First-principles data

With HISS, we obtain for orthorhombic AlCo$_2$Zr$_2$ [Immm] an electronic DOS in a window of about ±0.2 eV centered on the Fermi energy of 0.517 states/eV per atom. With HSE06, we obtain for a phosphorus-on-oxygen substitution (PO) (3-fold site) in monoclinic H$_3$O$_2$Rb [Cc] (1 in 12) a substitution energy of 4.91 eV. With r2SCAN, we obtain for the (10$\bar{1}$0) facet of rhombohedral AlAu$_4$Mg$_2$Sr [R$\bar{3}$m] (5.2 Å film) an average nearest-neighbor distance of 2.691 Å, an extent of the slab's atomic coordinates along the surface normal of 6.024 Å and a smallest interatomic separation of 2.497 Å. Calculations on rhombohedral InNi$_2$Y [R$\bar{3}$m] with PBEsol+DMFT yield a largest local d moment surviving at long times in the paramagnet of 0.066 μB, a maximum instantaneous local moment of a d shell of 0.976 μB and a quasiparticle mass enhancement of 1.236. Calculations on a copper-on-silicon substitution (CuSi) in Mn5Si3-type Si$_3$Y$_5$ (1 in 12) with r2SCAN yield an a-axis length of 8.445 Å, a unit cell dimension c of 6.417 Å, a mean distance between the dopant and its 11 nearest neighbours of 3.208 Å and a relative change in volume per atom of 0.179 %. Calculations on hexagonal Mg$_2$MnNi$_3$ [P6$_3$/mmc] with PBEsol yield a cell volume per atom of 13.1 Å3/atom. Calculations on the (11$\bar{2}$0) facet of trigonal IO$_6$PtRb [P312] (7.8 Å film) with vdW-DF2 (remark: doubtful: it includes the strain energy of another functional's geometry) yield a surface energy of 0.63 J/m^2. Calculations on Pd substituting for Ir in RuIr3 [P63/mmc] (1 in 18) with r2SCAN yield an electronic DOS in a window of about ±0.4 eV centered on the Fermi energy of 1.089 states/eV per atom. With r²SCAN+SOC, we obtain for the (110) facet of orthorhombic Ce$_2$Si$_7$ [Cmmm] (22.8 Å film) a vacuum work function of 4.33 eV. With EAM (force field), we obtain for NiCuAl3 [R3m] (remark: doubtful: it relaxed to a cell whose proportions differ from the given one's by over 8%) an isotropic shear modulus μ (Hill approximation) of 33.40 GPa, a Hill-averaged Young's modulus of 89.13 GPa, an elastic stiffness constant C$_{11}$ of 140.6 GPa, an elastic stiffness constant C$_{12}$ of 66.74 GPa, an elastic stiffness constant C$_{13}$ of 60.06 GPa and an elastic stiffness constant C$_{33}$ of 152.6 GPa. Calculations on the (11$\bar{2}$0) facet of trigonal CrLiSe$_2$ [P$\bar{3}$m1] (10.9 Å film) with r²SCAN+rVV10 yield a surface energy of 1.03 J/m^2. With MS-B86bl, we obtain for neutral boron in an interstitial position ($\mathrm{B_{i}}$) in tetragonal Pt$_3$V$_2$ [I4/mmm] (25-atom cell) an electronic DOS in a window of about ±0.4 eV centered on the Fermi energy of 0.740 states/eV per atom. With LDA, we obtain for the neutral antimony vacancy (VSb) in orthorhombic Ca$_5$SbZn$_2$ [Fmmm] (32-atom cell, from the pure elements) (remark: doubtful: it includes the strain energy of another functional's geometry) an energy of formation of 3.07 eV. With HSE06, we obtain for rhombohedral Ga$_2$In$_2$PSb$_3$ [R$\bar{3}$m] (remark: doubtful: it includes the strain energy of another functional's geometry) an E$_f$ of 0.02 eV atom⁻¹. With PBEsol, we obtain for a scandium-on-uranium substitution (ScU) in tetragonal AsSbU [P4/nmm] (1 in 8) an electronic DOS in a window of about ±0.4 eV centered on the Fermi energy of 1.709 states/eV per atom, a spin polarization ratio near the Fermi energy of 11.78 %, a total spin magnetic moment of the cell of 2.043 μB and a largest on-site spin moment of 1.580 μB. With HSEsol, we obtain for the neutral antimony vacancy (VSb) (5-fold site) in tetragonal Ca$_2$InRh$_4$Sb$_3$ [P$\bar{4}$m2] (30-atom cell) an electronic DOS in a window of about ±0.4 eV centered on the Fermi energy of 0.443 states/eV per atom. With WC, we obtain for an antimony-on-zirconium substitution (SbZr) (next to 6 Te) in a sheet of SeTe$_3$Zr$_2$ (1 in 12) a vacuum work function of 5.22 eV. With SOGGA11, we obtain for a nitrogen-on-carbon substitution (NC) (next to 6 Hf) in rhombohedral Al$_2$C$_3$Hf$_2$Ti$_3$ [R3m] (1 in 12) an electronic DOS in a window of about ±0.4 eV centered on the Fermi energy of 0.338 states/eV per atom. With PBEsol, we obtain for the (001) surface of PbTe2 [Pa-3] (15.3 Å film) an E$_{vac}$ − E$_{CBM}$ of 3.83 eV. With r2SCAN, we obtain for neutral argon in an interstitial position ($\mathrm{Ar_{i}}$) in tetragonal AlSiY [I4$_1$md] (30-atom cell, from the pure elements) an energy of formation of 6.29 eV. Calculations on neutral molybdenum on the tantalum site (MoTa) in orthorhombic Co$_4$MoPt$_2$Ta [Amm2] (32-atom cell) with r2SCAN yield an electronic DOS in a window of about ±0.4 eV centered on the Fermi energy of 0.589 states/eV per atom, a spin polarization ratio near the Fermi energy of 13.80 %, a total spin magnetic moment of the cell of 15.87 μB and a largest on-site spin moment of 1.310 μB. With r2SCAN, we obtain for a neutral Al-on-Pt antisite in Ir3PtAl4 [P4/mmm] (32-atom cell) a mean outward NN displacement Δr around the defect of 0.036 Å and a greatest distance moved by any host atom of 0.108 Å. Calculations on a chlorine-on-sulfur substitution (ClS) (site 2 of 6) in monoclinic Cd$_4$Mg$_3$S$_6$Se [Cm] (1 in 12) with PBEsol (remark: doubtful: it relaxed to a cell whose proportions differ from the given one's by over 8%) yield a substitution energy of 0.87 eV. With r2SCAN, we obtain for an antimony-on-cadmium substitution (SbCd) in tetragonal CdO$_4$Zn$_3$ [I$\bar{4}$2m] (1 in 4) an a-axis length of 4.726 Å, a unit cell dimension c of 9.305 Å, a mean distance between the dopant and its 4 nearest neighbours of 2.164 Å and a relative change in volume per atom of 1.669 %. Calculations on the (11$\bar{2}$0) facet of rhombohedral KO$_2$Tl [R$\bar{3}$m] (8.6 Å film) with PBEsol yield an E$_{vac}$ − E$_{CBM}$ of 3.44 eV. With HSE06, we obtain for a boron-on-sulfur substitution (BS) (6-fold site) in hexagonal Nb$_3$S$_4$ [P6$_3$/m] (1 in 16) a substitution energy of 2.62 eV. Calculations on the (010) facet of monoclinic Ga$_2$In$_3$P$_3$Sb$_2$ [Cm] (4.2 Å film) with HSE06 yield an ionization energy of 5.57 eV. Calculations on the (101) facet of tetragonal Au$_3$MgZr$_2$ [P4/mmm] (11.9 Å film) with PBEsol yield an electronic DOS in a window of about ±0.2 eV centered on the Fermi energy of 0.839 states/eV per atom. Calculations on monoclinic AgCa$_2$PdZn [C2/c] with optB88-vdW (remark: doubtful: it includes the strain energy of another functional's geometry) yield an E$_f$ of -0.56 eV atom⁻¹. Calculations on Hf2ScRh2In3 [Ama2] with PBEsol yield a cell volume per atom of 19.2 Å3/atom. With HSE06, we obtain for a titanium-on-tungsten substitution (TiW) in tetragonal Co$_2$FeW [P4/mmm] (1 in 8) an electronic DOS in a window of about ±0.4 eV centered on the Fermi energy of 0.230 states/eV per atom. With PBEsol, we obtain for Sn substituting for V in LiVSe2 [R3m] (1 in 7) (remark: doubtful: the cells may be in different spin or electronic states, so their differences needn't come from the stated change) a substitution energy of 3.10 eV.